Pt2SnS6 (C2/m, no. 12) | HSE06+D3(BJ) | calculated band gap: 1.67 eV
Sc3Na2KSe6 (Cm, no. 8) | HSE | calculated band gap: 2.33 eV